First-principles data

## AlTaO4 in Cmmm
HSE06@PBE results
calculated energy band gap: 3.79 eV

## Mg$_3$CuAg$_4$ in C222, no. 21
PET-OMAD-S (machine-learned potential) results
polycrystalline transverse sound velocity: 1.995 km s⁻¹
elastic Debye temperature θ$_D$: 261.5 K

## WMoS$_3$Se in Cm, no. 8, ultrathin sheet, 1 layer
PBE+D3(BJ) results
calculated minimum direct energy gap: 1.650 eV

## gallium selenide, ultrathin sheet
HSE06+D3(BJ) results
CBM depth below vacuum: 3.44 eV

## copper ferrite in I4$_1$/amd, no. 141, gold at the copper position, 1 in 4
PW91 results
electronic density of states near the Fermi level (within about 0.4 eV): 0.755 states/eV per atom
near-E$_F$ spin polarization: -86.36 %
M$_{tot}$ per cell: 12 Bohr magnetons
max. atomic spin moment m$_s$: 1.403 Bohr magnetons

## hcp manganese (0001) surface, 8.0 Å film
DFT-LDA results
remark: doubtful
electronic density of states near the Fermi level (within about 0.2 eV): 0.957 states/eV per atom

## Sb$_2$SeTe$_2$ in R3m, no. 160, ultrathin sheet, 1 layer
HSE06@PBE results
remark: doubtful
ionization potential: 4.99 eV

## gallium phosphate in I$\bar{4}$, no. 82, germanium at the phosphorus position, 1 in 5
GGA-PBE results
M$_{tot}$ per cell: 1.001 Bohr magnetons
max. atomic spin moment m$_s$: 0.173 Bohr magnetons

## PbBi in Fm-3m, (001) surface, 12.8 Å film
GGA-PBEsol results
γ$_{surf}$: 0.26 J/m²

## cobalt monosilicide, (110)-cut slab, about 10 Å thick
GGA-PBE results
lattice parameter a: 2.784 Å
b lattice parameter: 3.938 Å
⟨d$_{NN}$⟩: 2.349 Å
thickness between the outermost atoms: 8.062 Å

## tungsten tetraboride in Immm, no. 71, neutral boron monovacancy, 40-atom cell
GGA-PBEsol results
average outward relaxation of the first-neighbor shell around the defect: 0.067 Å
maximum host-atom displacement Δr$_{max}$: 0.202 Å

## Sn$_2$TeS$_2$Se in Cm, no. 8, ultrathin sheet, 1 layer
r2SCAN+rVV10 results
remark: doubtful
work function Φ: 5.46 eV

## CuPt-ordered In$_{0.5}$Ga$_{0.5}$Sb (11$\bar{2}$0) surface in R3m, no. 160, 4.5 Å film
HSEsol results
ionization potential: 5.31 eV

## NbSnS$_2$Se$_2$ in P3m1, no. 156, neutral tin-on-selenium antisite (next to 3 Nb), 24-atom cell
PBE+D3(BJ) results
electronic density of states near the Fermi level (within about 0.4 eV): 0.407 states/eV per atom

## Sc3InN4 in Fmmm, C substituting for N (site 2 of 3), 1 in 16
GGA-PBE results
substitutional energy: 3.51 eV

## chromium monoboride (001) surface in Cmcm, no. 63, 5.8 Å film
GGA-PBEsol results
remark: doubtful: it includes the strain energy of another functional's geometry
γ$_{surf}$: 4.32 J/m²